A sheet of BiSbSe2Te (+2% uniaxial strain along a shortest lattice vector) was studied in PBEsol, where its energy relative to the unstrained cell equals 2.062 meV/atom and its uniaxial stress, positive in tension equals 1.102 N/m.

TiMoS3 [P21/m] (-2.25% biaxial strain in the (001) plane, other dimensions held) was studied in MACE-MPA-0 (machine-learned potential), where its energy relative to the unstrained cell equals 12.68 meV/atom and its mean in-plane stress, positive in tension equals -5.637 GPa.

Within PBEsol, Sn4Ge2SeTe5 [P3m1] (-1.5% biaxial strain in the (0001) plane) is found to have an energy relative to the unstrained cell of 3.167 meV/atom and a mean in-plane stress, positive in tension of -1.093 GPa.

Within non-SCC DFTB (tight binding), w-BN [P6$_{3}$mc, hexagonal] ((0001) plane strained biaxially by +2.4%) is found to have an energy relative to the unstrained cell of 15.64 meV/atom and a mean in-plane stress, positive in tension of 15.34 GPa.

Li$_{2}$Co$_{3}$NbO$_{8}$ [R$\bar{3}$m, rhombohedral] (uniaxially strained by -3% along [1$\bar{1}$00]) was studied in PBE, where its energy relative to the unstrained cell equals 5.181 meV/atom and its uniaxial stress, positive in tension equals -5.332 GPa.

NbMoO$_{5}$ [Amm2, orthorhombic] ((001) plane strained biaxially by +1.2%) was studied in PET-OMat-S (machine-learned potential), where its energy relative to the unstrained cell equals 4.748 meV/atom and its mean in-plane stress, positive in tension equals 4.486 GPa.

Within r²SCAN, Sn3Si4Ge7 [R3m] (+0.5% biaxial strain in the (0001) plane) is found to have an energy relative to the unstrained cell of 0.578 meV/atom and a mean in-plane stress, positive in tension of 0.765 GPa.

ordered Hf$_{0.25}$Zr$_{0.5}$Ti$_{0.25}$O$_{2}$ [I$\bar{4}$, tetragonal] (+3% biaxial strain in (001), no Poisson relaxation) was studied in MACE-MPA-0+D3(BJ) (machine-learned potential), where its energy relative to the unstrained cell equals 33.06 meV/atom and its mean in-plane stress, positive in tension equals 14.97 GPa.

Within PBEsol, Ba$_{2}$SrTi$_{3}$O$_{9}$ [Cmmm, orthorhombic] ((001) plane strained biaxially by +2%) is found to have an energy relative to the unstrained cell of 10.00 meV/atom and a mean in-plane stress, positive in tension of 6.541 GPa.

rubidium hexaiodopalladate [Fm-3m] (+3% axial strain along [111] at fixed cross-section) was studied in PET-OMat-S (machine-learned potential), where its energy relative to the unstrained cell equals 1.791 meV/atom and its uniaxial stress, positive in tension equals 0.441 GPa.

Within PBE, PbSc$_{2}$B$_{2}$O$_{7}$ [R32, rhombohedral] (uniaxially strained by -1% along [0001]) is found to have an energy relative to the unstrained cell of 0.376 meV/atom and a uniaxial stress, positive in tension of -0.652 GPa.

Ta2NbW2C5 [R-3m] (+3% biaxial strain in the (0001) plane, other dimensions held) was studied in PET-MAD-S 1.6 (machine-learned potential), where its energy relative to the unstrained cell equals 36.83 meV/atom and its mean in-plane stress, positive in tension equals 17.66 GPa.

ordered Hg$_{0.2}$Cd$_{0.4}$Zn$_{0.4}$S [R3m, rhombohedral] ((0001) plane strained biaxially by +3%) was studied in Stillinger-Weber (force field), where its energy relative to the unstrained cell equals 17.92 meV/atom and its mean in-plane stress, positive in tension equals 4.093 GPa.

Within PBE, ordered Cd$_{0.5}$Zn$_{0.5}$Se$_{0.5}$Te$_{0.5}$ [R3m, rhombohedral] ((10$\bar{1}$0) plane strained biaxially by -2.4%) is found to have an energy relative to the unstrained cell of 8.617 meV/atom and a mean in-plane stress, positive in tension of -1.922 GPa.

A 2D slab of HfSSe (biaxially strained in plane by +1.6%) was studied in PBEsol, where its energy relative to the unstrained cell equals 5.319 meV/atom and its mean in-plane stress, positive in tension equals 1.380 N/m.

Within PET-OMat-S+D3(BJ) (machine-learned potential), CuAlCl4 [P2/m] (-1.2% uniaxial strain along [100]) is found to have an energy relative to the unstrained cell of 0.275 meV/atom and a uniaxial stress, positive in tension of -0.371 GPa.

A sheet of WMo3SSe7 (+1% biaxial strain in its plane) was studied in GFN1-xTB (tight binding), where its energy relative to the unstrained cell equals 2.012 meV/atom and its mean in-plane stress, positive in tension equals 0.989 N/m.

cuprite (Cu$_{2}$O) (sheared by +4.5% between the [001] and [110] axes) was studied in PBE, where its energy relative to the unstrained cell equals 0.642 meV/atom and its shear stress equals 0.341 GPa.

ordered In$_{0.5}$Ga$_{0.5}$P [P3m1, trigonal] (uniaxially strained by +1% along [0001]) was studied in r²SCAN, where its energy relative to the unstrained cell equals 1.082 meV/atom and its uniaxial stress, positive in tension equals 1.564 GPa.

Within SevenNet-l3i5 (machine-learned potential), TiRu3O8 [P2/m] (-2% biaxial strain in the (001) plane) is found to have an energy relative to the unstrained cell of 5.428 meV/atom and a mean in-plane stress, positive in tension of -3.752 GPa.

Within PBE, ScNbO$_{4}$ [Cmmm, orthorhombic] (uniaxially strained by +1.5% along [010]) is found to have an energy relative to the unstrained cell of 1.897 meV/atom and a uniaxial stress, positive in tension of 3.498 GPa.

palmierite-type Ba$_{3}$Nb$_{2}$O$_{8}$ [R$\bar{3}$m, rhombohedral] (+4.5% [1$\bar{1}$00] uniaxial strain, lateral dimensions fixed) was studied in r²SCAN, where its energy relative to the unstrained cell equals 8.811 meV/atom and its uniaxial stress, positive in tension equals 3.751 GPa.

ordered Ta$_{0.5}$Nb$_{0.5}$N [Pmm2, orthorhombic] ((001) plane strained biaxially by +1%) was studied in PBEsol, where its energy relative to the unstrained cell equals 4.941 meV/atom and its mean in-plane stress, positive in tension equals 7.622 GPa.

Within PET-MAD-S 1.6 (machine-learned potential), Li$_{2}$CuN [P3m1, trigonal] (uniaxially strained by +1.5% along [11$\bar{2}$0]) is found to have an energy relative to the unstrained cell of 0.706 meV/atom and a uniaxial stress, positive in tension of 1.421 GPa.

Within SevenNet-l3i5 (machine-learned potential), Zn$_{3}$TeO$_{6}$ [R3, rhombohedral] (-3.6% biaxial strain in (0001), no Poisson relaxation) is found to have an energy relative to the unstrained cell of 37.33 meV/atom and a mean in-plane stress, positive in tension of -16.00 GPa.

Within PBE, NbN [I4$_{1}$md, tetragonal] ((001) plane strained biaxially by -0.75%) is found to have an energy relative to the unstrained cell of 3.149 meV/atom and a mean in-plane stress, positive in tension of -5.932 GPa.

Within PBEsol, ordered Cs$_{0.5}$K$_{0.5}$HF$_{2}$ [I422, tetragonal] ((001) plane strained biaxially by +1.6%) is found to have an energy relative to the unstrained cell of 0.660 meV/atom and a mean in-plane stress, positive in tension of 0.752 GPa.

Within PBEsol, W$_{2}$MoSi$_{6}$ [C222, orthorhombic] (+1% biaxial strain in (010), no Poisson relaxation) is found to have an energy relative to the unstrained cell of 4.626 meV/atom and a mean in-plane stress, positive in tension of 5.567 GPa.

Sn$_{2}$CSiO$_{8}$ [C2, monoclinic] (+3% biaxial strain in (100), no Poisson relaxation) was studied in PET-OMat-S (machine-learned potential), where its energy relative to the unstrained cell equals 4.253 meV/atom and its mean in-plane stress, positive in tension equals 1.532 GPa.

rutile SnO$_{2}$ (sheared by +3.6% between the [001] and [100] axes) was studied in rigid-ion Morse (force field), where its energy relative to the unstrained cell equals 6.067 meV/atom and its shear stress equals 4.507 GPa.

Within Stillinger-Weber (force field), a sheet of MoSSe (+0.8% uniaxial strain in its plane, at right angles to a shortest lattice vector) is found to have an energy relative to the unstrained cell of 0.572 meV/atom and a uniaxial stress, positive in tension of 0.766 N/m.

Fe$_{9}$PtPd$_{2}$ [Cmmm, orthorhombic] (sheared by +3.6% between the [100] and [010] axes) was studied in PET-OMat-S (machine-learned potential), where its energy relative to the unstrained cell equals 0.306 meV/atom and its shear stress equals 0.425 GPa.